Relaxed structures from a DFT study of Mg on Hf's site next to Ti on Hf's site in HfO2 (P21/c)

They can include metastable forms and reference structures, such as a clean host or a free molecule. Learned potentials proposed many of the starting structures, and made any amorphous part.

A periodic cell (Hf46MgO96Ti, charge -2), relaxed in HSE06:
144
Lattice="-4.2489 10.3633 -5.2169 4.2489 10.3633 5.2169 11.0918 -5.1816 -5.2374" pbc="T T T"
Mg 7.803 5.332 -8.886
O 6.127 6.525 -7.926
O 6.616 3.802 -7.716
O 6.677 9.029 -7.736
O 8.478 0.879 -7.054
O 8.52 6.036 -7.034
O 3.352 6.051 -7.037
O 8.493 11.245 -7.045
Hf 5.119 4.986 -6.791
Hf 5.093 10.125 -6.763
Hf 7.333 7.498 -6.373
Hf 7.294 2.382 -6.333
Hf 2.167 7.541 -6.288
O 9.001 -1.683 -6.035
O 3.912 3.468 -6.032
O 9.019 3.454 -6.032
O -1.183 8.617 -5.971
O 9.034 8.643 -6.047
O 3.891 8.653 -6.018
O 10.761 -3.848 -5.44
O 5.74 1.257 -5.351
O 10.85 1.265 -5.367
O 0.645 6.398 -5.359
O 10.868 6.434 -5.352
O 5.742 11.622 -5.352
O 5.749 6.436 -5.335
O 0.631 11.596 -5.34
O 10.891 11.618 -5.343
O 6.224 3.928 -5.11
O 1.048 9.06 -5.065
O 6.219 9.11 -5.127
O 8.05 1.711 -4.428
O 2.95 6.895 -4.422
O 8.055 6.895 -4.437
O -2.188 12.072 -4.444
O 2.932 12.07 -4.429
O 8.068 12.078 -4.439
Hf 9.762 2.804 -4.151
Hf 4.664 7.991 -4.155
Hf 9.767 7.986 -4.16
Hf 9.811 -2.43 -4.144
Hf 4.647 2.821 -4.147
Ti -0.573 8.051 -4.141
Hf -0.527 13.131 -4.149
Hf 4.639 13.165 -4.146
Hf 9.804 13.215 -4.147
Hf 6.888 0.21 -3.698
Hf 11.988 0.218 -3.723
Hf 1.718 5.43 -3.712
Hf 6.871 5.402 -3.711
Hf 11.993 5.397 -3.71
Hf 1.735 10.544 -3.694
Hf 6.883 10.584 -3.724
Hf 12.005 10.592 -3.717
Hf 6.871 15.768 -3.703
O 8.595 -0.891 -3.416
O 3.46 4.315 -3.423
O 8.586 4.306 -3.422
O -1.536 9.356 -3.433
O 3.485 9.492 -3.422
O 8.589 9.482 -3.427
O 3.464 14.668 -3.425
O 8.568 14.67 -3.43
O 0.164 6.597 -2.777
O 10.42 11.677 -2.754
O 5.309 1.333 -2.731
O 10.426 1.331 -2.746
O 5.307 6.519 -2.731
O 10.414 6.515 -2.745
O 0.195 11.694 -2.729
O 5.317 11.697 -2.744
O 5.291 16.88 -2.743
O 5.782 -1.336 -2.485
O 10.895 3.846 -2.508
O 0.657 3.86 -2.499
O 5.777 3.851 -2.506
O 5.794 9.028 -2.51
O 10.905 9.03 -2.516
O 0.732 9.072 -2.461
O 0.671 14.212 -2.488
O 5.773 14.211 -2.506
O 2.511 0.854 -1.823
O 7.625 0.872 -1.818
O 2.477 6.06 -1.821
O 7.619 6.057 -1.823
O 12.719 6.054 -1.83
O 2.52 11.248 -1.82
O 7.622 11.235 -1.829
O 2.491 16.418 -1.814
Hf 4.217 -0.236 -1.506
Hf -0.895 4.97 -1.527
Hf 4.198 4.96 -1.538
Hf 9.336 4.965 -1.538
Hf -0.901 10.14 -1.535
Hf 4.224 10.148 -1.54
Hf 9.34 10.15 -1.544
Hf -0.885 15.329 -1.524
Hf 4.21 15.334 -1.527
Hf 1.316 2.335 -1.051
Hf 6.431 2.37 -1.089
Hf 11.565 2.375 -1.095
Hf 1.309 7.578 -1.117
Hf 6.435 7.552 -1.096
Hf 11.569 7.562 -1.099
Hf 1.329 12.734 -1.095
Hf 6.452 12.747 -1.1
Hf 1.325 17.952 -1.068
O 3.035 3.466 -0.818
O 8.149 3.464 -0.817
O 13.252 3.487 -0.813
O 3.051 8.647 -0.81
O 8.15 8.65 -0.811
O 3.042 13.827 -0.802
O 4.865 6.434 -0.124
O 9.982 6.44 -0.134
O 4.884 11.616 -0.134
O 0.243 3.944 0.111
O 5.342 3.915 0.101
O 10.455 3.927 0.101
O 0.233 9.104 0.127
O 5.358 9.102 0.101
O 10.456 9.108 0.107
O 0.247 14.289 0.118
O 5.357 14.269 0.111
O 0.231 19.467 0.083
O 2.065 6.909 0.792
O 7.18 6.888 0.784
O 12.286 6.907 0.784
O 2.08 12.077 0.797
O 7.198 12.068 0.782
O 2.141 17.282 0.81
Hf 3.778 7.991 1.081
Hf 8.896 7.983 1.074
Hf 3.799 13.168 1.085
Hf 5.989 5.385 1.518
Hf 6.014 10.575 1.512
O 2.619 4.325 1.803
O 2.615 9.491 1.81
O 7.716 9.46 1.823
O 2.61 14.669 1.8
O 4.434 6.524 2.492
O 4.461 11.687 2.464
O 4.936 9.031 2.709
Hf 3.377 10.16 3.723
